C₁₂H₈AgF₆N₆P in P1̄, #2 / r2SCAN+rVV10 shifted to the HSE06 gap / n at 589 nm: 1.47
Ho4Ir7Ge6 in Im-3m / r2SCAN / Ge-site Vzz: 0.86 ×10²¹ V/m² / absolute value of the nuclear quadrupole coupling constant of germanium: 4.09 MHz / highest Ge NQR frequency: 0.681 MHz
Ge₄PtRh₃ in Pm, #6 / r2SCAN / Pt-site Vzz: 19.0 ×10²¹ V/m² / Pt quadrupolar asymmetry parameter ηQ: 0.19
TeO2 on BiOI / HSE06 with a spin-orbit shift / calculated Eg(BiOI): 1.938 eV / calculated Eg(TeO₂): 3.665 eV
AsIr₄La₂Sb₃ in P4̄m2, #115 / r2SCAN / modulus of elasticity in shear: 47.3 GPa / E: 128 GPa / Poisson's ratio: 0.35 / bulk modulus of elasticity: 145 GPa / elastic anisotropy (universal index): 0.11 / bulk/shear modulus ratio: 3.09
amorphous Al0.7Ta0.3O1.54N0.17 on Si / r2SCAN (remark: a learned potential made the glass; this method failed its lab check) / insulator mass density ρ: 4.768 g/cm³ / insulator's high-frequency relative permittivity ε∞: 3.264
beta-Ga2O3 in C2/m, vacancy of O next to a vacancy of O / r2SCAN (remark: v_O–v_O(+4) is lower with its parts further apart) / (2+/4+) level relative to the valence band maximum: 0.97 eV
HfZr2Se6 in P-3m1, holes / r2SCAN with spin–orbit coupling (remark: The undoped crystal's own electrons and holes change the coefficient by 10 μV/K or more up to 10¹⁸ per cm³ at 600 K and up to 10¹⁹ at 900 K, and the second set's often at heavier doping and lower temperature too. Those values hang on the gap, and on giving electrons and holes the same relaxation time. r2SCAN usually makes a gap too narrow. HSE06 gives these bands a gap of 0.82 eV) / peak thermoelectric power factor per relaxation time at 300 K: 8.3 ×10¹⁰ W/(m K² s) / peak thermoelectric power factor per relaxation time at 600 K: 23 ×10¹⁰ W/(m K² s) / peak thermoelectric power factor per relaxation time at 900 K: 39 ×10¹⁰ W/(m K² s)
CaMg₂O₈P₂ in P3̄, #147, at a temperature of 600 K / r2SCAN / percentage contribution of four-phonon processes to the scattering of heat-carrying phonons: 20 / 100 × κC/(κP + κC): 28
scheelite-type yttrium orthovanadate, vanadium self-interstitial, under the most favorable growth conditions for the defect / r2SCAN with HSE06 band edges / formation energy with the Fermi level at midgap: -0.01 eV
AuIrSn₄ in P4/mmm, #123 / r2SCAN / Ir-site Vzz: 3.02 ×10²¹ V/m² / Ir quadrupolar asymmetry parameter ηQ: 0.00 / absolute value of the nuclear quadrupole coupling constant of iridium: 59.6 MHz / highest Ir NQR frequency: 29.8 MHz / Au-site Vzz: -2.22 ×10²¹ V/m² / Au quadrupolar asymmetry parameter ηQ: 0.00
AlIr₂Ni₂Ti₂Zn in P4̄m2, #115, 193Ir Mössbauer resonance / r2SCAN / quadrupole splitting (QS) at the Ir site: -0.23 mm/s / Ir-site Vzz: -1.49 ×10²¹ V/m² / Ir quadrupolar asymmetry parameter ηQ: 0.10
ZrIr2Pd in P4/mmm / r2SCAN / Ir-site Vzz: 8.53 ×10²¹ V/m² / Ir quadrupolar asymmetry parameter ηQ: 0.55
2-manganese tetraphosphide in P1̄, #2, geometry: r2SCAN / G₀W₀@r2SCAN / calculated band gap Eg: 0.8 eV [expt.: MnP4 (monoclinic 8-layer (8L), C2/c): band gap = 0.28 eV (single crystal, thermal gap, twice the resistivity activation energy, resistivity vs temperature)]
Ca2FeNi3Ge4 in P-4m2 / r2SCAN with spin–orbit coupling / magnetic anisotropy constant K: -0.42 MJ/m³ / magnetocrystalline anisotropy energy: -0.43 meV per magnetic atom
CoS2 in Pa-3 / r2SCAN / CIELAB red-green coordinate a*: 1 / b*: -3 / chroma C*: 3
Ag₂AuCl₈Mn in P1̄, #2 / r2SCAN+U / Ag quadrupolar asymmetry parameter ηQ: 0.34 / Mn-site Vzz: 3.91 ×10²¹ V/m² / absolute value of the nuclear quadrupole coupling constant of manganese: 31.2 MHz / highest Mn NQR frequency: 8.98 MHz
α-aluminum oxide in R3̄c, #167, rhenium-for-aluminum substitution (ReAl), under the most favorable growth conditions for the defect / r2SCAN with HSE06 band edges / defect formation energy ΔHD,q (q = +4, EF = EV): -5.87 eV / defect formation energy ΔHD,q (q = +3, EF = EV): -5.00 eV / defect formation energy ΔHD,q (q = +2, EF = EV): -3.56 eV / defect formation energy ΔHD,q (q = +1, EF = EV): -1.33 eV / defect formation energy ΔHD,q (q = 0, EF = EV): 3.59 eV / defect formation energy ΔHD,q (q = -1, EF = EV): 9.78 eV
Al₂C₂CrTa₃ in P3m1, #156 / r2SCAN with spin–orbit coupling / magnetic anisotropy constant K: -0.76 MJ/m³ / magnetocrystalline anisotropy energy: -0.53 meV per magnetic atom
Co3Ni12Pt in P4/mmm / r2SCAN with spin–orbit coupling / magnetic anisotropy constant K: -0.99 MJ/m³ / magnetocrystalline anisotropy energy: -0.072 meV per magnetic atom
Br₆Cs₂InV in Fm3̄m, #225 / r2SCAN with spin–orbit coupling / magnetic anisotropy constant K: 0.092 MJ/m³ / magnetocrystalline anisotropy energy: 0.20 meV per magnetic atom
Al₅₀N₅₀ glass, ruthenium-for-aluminum substitution (RuAl), averaged over sites / HSE06 (remark: this method missed its lab check in oxides; a learned potential made the glass) / vertical charge transition level above the VBM, charge 0 to +1: 0.72 eV / vertical charge transition level below the CBM, charge 0 to +1: 2.80 eV / vertical charge transition level above the VBM, charge 0 to -1: 3.31 eV / vertical charge transition level below the CBM, charge 0 to -1: 0.21 eV / vertical charge transition level above the VBM, charge -1 to 0: 1.30 eV / vertical charge transition level below the CBM, charge -1 to 0: 2.22 eV
K₂NpRh₂S₆ in C2/m, #12 / r2SCAN / K-site Vzz: -3.21 ×10²¹ V/m² / K quadrupolar asymmetry parameter ηQ: 0.18 / Rh-site Vzz: -1.30 ×10²¹ V/m² / Rh quadrupolar asymmetry parameter ηQ: 0.22
AgBiF₄ in P4/mmm, #123, hydrogen interstitial defect (Hᵢ), under the most favorable growth conditions for the defect / r2SCAN with HSE06 band edges / defect formation energy ΔHD,q (q = +1, EF = EV): -0.66 eV